First-principles data

## Zr4Si2CN (space group P-3m1), on the lattice of Ti4Si2CN
r2SCAN results
density of states within about 0.2 eV of the Fermi energy: 0.294 states/eV per atom
Hill-averaged shear modulus GH: 158.6 GPa
VRH Young's modulus: 418.1 GPa
elastic stiffness constant C11: 503.3 GPa
elastic stiffness constant C12: 272.5 GPa
elastic stiffness constant C13: 332.3 GPa

## ErZrCo2 (space group No. 225), -1.5% biaxial strain in the (110) plane
PBEsol results
remark: doubtful
density of states within about 0.2 eV of the Fermi energy: 1.939 states/eV per atom
Fermi velocity averaged over the Fermi surface: 1.342 10⁵ m/s
spin polarization ratio near the Fermi energy: -65.43 %
strain-induced change in total energy: 4.456 meV/atom

## ZrTaNi2Ge4 (space group No. 99), +3.6% shear strain between [001] and [100]
r2SCAN results
density of states within about 0.2 eV of the Fermi energy: 0.744 states/eV per atom
strain-induced change in total energy: 6.694 meV/atom
shearing stress (τ): 3.865 GPa

## Ca2WInO6 (space group No. 225)
LDA (VWN) results
remark: doubtful: the average over energy may be far from the value at the Fermi level itself, and can even change the other way
density of states within about 0.2 eV of the Fermi energy: 0.707 states/eV per atom

## Lu2RuIr (space group No. 225)
r2SCAN+rVV10 results
density of states within about 0.2 eV of the Fermi energy: 0.399 states/eV per atom
Fermi velocity averaged over the Fermi surface: 8.621 10⁵ m/s

## LaErNi4Ga2 (space group No. 187)
PBEsol results
density of states within about 0.2 eV of the Fermi energy: 1.315 states/eV per atom
spin polarization ratio near the Fermi energy: -54.51 %
maximum local spin moment: 2.578 μ_B

## Sr2Cu2Al (space group No. 166)
r2SCAN results
density of states within about 0.2 eV of the Fermi energy: 0.649 states/eV per atom

## ZrSi2 (space group No. 63)
LAK results
density of states within about 0.2 eV of the Fermi energy: 0.229 states/eV per atom

## MnFe2PtNi2 (space group No. 12)
r2SCAN results
density of states within about 0.2 eV of the Fermi energy: 0.633 states/eV per atom
spin polarization ratio near the Fermi energy: -54.86 %
maximum local spin moment: 3.732 μ_B

## Fe2Ni (space group Cmcm)
HSE06 results
density of states within about 0.2 eV of the Fermi energy: 0.405 states/eV per atom
spin polarization ratio near the Fermi energy: -51.94 %
maximum local spin moment: 3.169 μ_B

## Bi2RuAlO6 (space group R-3)
r2SCAN results
density of states within about 0.2 eV of the Fermi energy: 0.414 states/eV per atom
spin polarization ratio near the Fermi energy: -99.93 %
maximum local spin moment: 0.750 μ_B

## RuRh3Co2 (space group P3m1)
r2SCAN results
density of states within about 0.2 eV of the Fermi energy: 1.094 states/eV per atom
spin polarization ratio near the Fermi energy: -16.44 %
maximum local spin moment: 2.066 μ_B

## Nb6CuAsP (space group No. 174), +2.4% biaxial strain in the (0001) plane
HSE06 results
density of states within about 0.2 eV of the Fermi energy: 0.606 states/eV per atom
strain-induced change in total energy: 13.84 meV/atom
mean in-plane normal stress in the tension-positive convention: 6.192 GPa

## ZnAsP (space group C2), on the lattice of HgAsP
BEEF-vdW results
remark: doubtful
density of states within about 0.2 eV of the Fermi energy: 0.314 states/eV per atom

## Mo5CuAl4 (space group No. 123), on the lattice of Ti5CuAl4
r2SCAN results
density of states within about 0.2 eV of the Fermi energy: 0.718 states/eV per atom

## GdMnSi (space group No. 129), -0.5% biaxial strain in the (100) plane
PBEsol results
density of states within about 0.2 eV of the Fermi energy: 0.661 states/eV per atom
spin polarization ratio near the Fermi energy: -3.37 %
maximum local spin moment: 6.908 μ_B
strain-induced change in total energy: 0.451 meV/atom
mean in-plane normal stress in the tension-positive convention: -0.582 GPa